DFT (r2SCAN) gives substitutional Pt (PtCr) in bcc Cr (sublattice concentration 1/32) (remark: doubtful) a spin polarisation near the Fermi level of 45.72 %, a net spin moment of the cell of 4.355 μB and a largest spin moment on one atom of 2.725 μB.

DFT (r2SCAN) predicts that a (110)-oriented intermetallic CrIrAl2 surface (No. 225) (6.4 Å thick layer) (remark: doubtful) has a spin polarisation near the Fermi level of 0.29 %.

hybrid DFT (HSE06) gives Zr substituting for Sc (next to 1 Co and 7 Ir) in Sc3Ir2Co (P-3m1) (5.56% Zr) (remark: doubtful: the average over energy may be far from the value at the Fermi level itself, and can even change the other way) a spin polarisation near the Fermi level of 14.73 %.

r²SCAN+rVV10 predicts that a (001)-oriented intermetallic VAl12 surface (No. 204) (7.5 Å thick layer) has a spin polarisation near the Fermi level of 1.52 % and a largest spin moment on one atom of 1.541 μB.

DFT-PBEsol predicts that a substitutional vanadium impurity at the Cr site in intermetallic CrMn2Ni (No. 123) (sublattice concentration 1/8) (remark: doubtful: the average over energy may be far from the value at the Fermi level itself, and can even change the other way) has a spin polarisation near the Fermi level of -26.72 %.

DFT (r2SCAN) gives neutral Ti on the Cu site (TiCu) in Al2CuIr2NiTi2 (No. 115) (32-atom supercell) a spin polarisation near the Fermi level of -5.57 %.

DFT-PBEsol predicts that a neutral vacancy on the S sublattice (VS) (site 1 of 2) in TlFeS2 (thallium iron sulfide) (No. 12) (32-atom supercell) (remark: doubtful) has a spin polarisation near the Fermi level of 3.53 %, a net spin moment of the cell of 2.4 μB and a largest spin moment on one atom of 2.169 μB.

DFT-PBEsol predicts that Si substituting for Al in Fe2CoAl (F-43m) (1 in 8) (remark: doubtful: the average over energy may be far from the value at the Fermi level itself, and can even change the other way) has a spin polarisation near the Fermi level of -0.66 %.

DFT-PBEsol gives Fe substituting for Cu (site 3 of 3) in Mg3IrCu2 (P-3m1) (1 in 12) a spin polarisation near the Fermi level of -16.30 %, a net spin moment of the cell of 3.107 μB and a largest spin moment on one atom of 2.801 μB.

DFT-PBEsol predicts that Cu substituting for Pd (next to 3 Co and 9 Pd) in Co2PdNi (P3m1) (25% Cu) has a spin polarisation near the Fermi level of -60.48 %, a net spin moment of the cell of 16.58 μB and a largest spin moment on one atom of 1.818 μB.

hybrid DFT (HSE06) predicts that neutral Cl on the Br site (ClBr) (site 2 of 2) in Br5ClCs2Ir (No. 107) (36-atom supercell) has a spin polarisation near the Fermi level of -78.32 %, a net spin moment of the cell of 4 μB and a largest spin moment on one atom of 0.679 μB.

r²SCAN+D3(BJ) gives a sheet of HgIrCl6 (C2) (2 layers) a spin polarisation near the Fermi level of -85.04 % and a largest spin moment on one atom of 0.567 μB.

HISS predicts that a (110)-oriented slab of intermetallic RhCo (~9 Å thick ({100} of the parent cubic lattice), outermost Co replaced by Ni) has a spin polarisation near the Fermi level of -50.45 % and a largest spin moment on one atom of 2.241 μB.

DFT-PBEsol predicts that neutral vanadium on the Au site (site 2 of 5) in intermetallic VPd3Au12 (No. 123) (32-atom supercell) has a spin polarisation near the Fermi level of 32.49 %, a net spin moment of the cell of 7.771 μB and a largest spin moment on one atom of 2.271 μB.

DFT-PBEsol gives a neutral vacancy on the Mg sublattice (VMg) in MgCe2Si2 (magnesium cerium silicide) (No. 127) (30-atom supercell) (remark: doubtful: the average over energy may be far from the value at the Fermi level itself, and can even change the other way) a spin polarisation near the Fermi level of 38.60 %.

DFT-PBEsol predicts that a (110)-oriented AlCu2Mn Heusler alloy surface (8.3 Å thick layer) (remark: doubtful) has a spin polarisation near the Fermi level of -19.59 %.